Computed values

Cu3 Nb4 Rh1 in Pmmm
functional: r2SCAN+rVV10
ΔH$_f$: -0.07 eV/atom

Ni2Ge3Si in Aem2
functional: DFT-r2SCAN
ΔH$_f$: -0.12 eV/atom

Li8 Ni1 in I4/mmm
functional: MACE-MPA-0 (machine-learned potential)
ΔH$_f$: 0.05 eV/atom

Al3 As5 In3 Sb1 in P3m1
functional: DFT-PBEsol
ΔH$_f$: -0.23 eV/atom

lead zinc tungstate (Pb$_2$ZnWO$_6$) in Fm$\bar{3}$m
functional: DFT-HSE06
remark: doubtful: it includes the strain energy of another functional's geometry
ΔH$_f$: -1.59 eV/atom

Pb1 Te2 Zn1 in P4/mmm
functional: DFT-r2SCAN
ΔH$_f$: -0.24 eV/atom

CeNiSi in I41md
functional: MACE-MPA-0 (machine-learned potential)
ΔH$_f$: -0.74 eV/atom

rubidium tetrathioarsenate (Rb$_3$AsS$_4$) in I$\bar{4}$3m
functional: DFT-r2SCAN
ΔH$_f$: -1.03 eV/atom

Cl4 I2 K2 Sn1 in I4/mmm
functional: MACE-MPA-0 (machine-learned potential)
ΔH$_f$: -1.37 eV/atom

Br1 Rh1 Te1 in C2/m
functional: PET-OMat-S+D3(BJ) (machine-learned potential)
ΔH$_f$: -0.55 eV/atom

Rh2Ni3 in Immm
functional: BEEF-vdW
remark: doubtful: it includes the strain energy of another functional's geometry
ΔH$_f$: 0.08 eV/atom

Al3 In1 P1 Sb3 in R3m
functional: LAK
remark: doubtful: it includes the strain energy of another functional's geometry
ΔH$_f$: -0.31 eV/atom

O8 Ru1 Si3 in Immm
functional: MS2
remark: doubtful: it includes the strain energy of another functional's geometry
ΔH$_f$: -2.34 eV/atom

W3Sn in Pm-3n
functional: DFT-PBEsol
ΔH$_f$: 0.32 eV/atom

Al1 Ge1 Sb1 in P$\bar{3}$m1
functional: MACE-MPA-0 (machine-learned potential)
ΔH$_f$: 0.02 eV/atom

C8H14O6S2 in P-1
functional: DFT (LDA)
remark: doubtful: it includes the strain energy of another functional's geometry
ΔH$_f$: -0.60 eV/atom

Al2 Fe9 Ga1 in C2/c
functional: DFT-PBEsol
ΔH$_f$: -0.17 eV/atom

cubic potassium magnesium chloride
functional: DFT-r2SCAN
ΔH$_f$: -2.20 eV/atom

Fe5 Sn1 in P$\bar{3}$m1
functional: DFT (LDA)
ΔH$_f$: 0.05 eV/atom

Ca2 Ni11 Pd1 Ta2 in I4/mmm
functional: SevenNet-0 (machine-learned potential)
ΔH$_f$: -0.15 eV/atom

Al2 Mg1 O6 Pb1 in R3
functional: DFT-HSE06
ΔH$_f$: -2.36 eV/atom

Ag1 Cu3 Pd2 in Fddd
functional: DFT-HSE06
ΔH$_f$: -0.12 eV/atom

ordered ScP$_{0.5}$As$_{0.5}$ in P6$_3$/mmc
functional: DFT-HSE06
ΔH$_f$: -1.62 eV/atom

Cu2 Te3 Zr1 in P2$_1$/m
functional: HSE06+D3(BJ)
remark: doubtful: it includes the strain energy of another functional's geometry
ΔH$_f$: -0.57 eV/atom